DFT results

Q: What does LAK on r²SCAN geometries give for a Ga atom (neighbours O at 1.79, 1.81, 1.81 and 1.97 Å; nearest metal Ga at 2.84 Å; 2.7 Å from the defect) at interstitial H (charge 0; as unbonded H; nearest metals Ga at 2.4 Å, Ga at 2.7 Å, Ga at 2.8 Å, Ga at 2.9 Å and Ga at 3.0 Å) in Ga₂O₃ (amorphous) (remark: a learned potential made the glass; the isotropic part lacks core polarization; this form is never the stable one in HSE06)?
A: The Ga-69 isotropic HFCC is -22.9 MHz, the ⁶⁹Ga hyperfine tensor principal component with the smallest absolute value is -22.4 MHz, the intermediate-magnitude principal value of the ⁶⁹Ga hyperfine tensor is -22.7 MHz and the principal ⁶⁹Ga HFCC (largest in magnitude) is -23.7 MHz.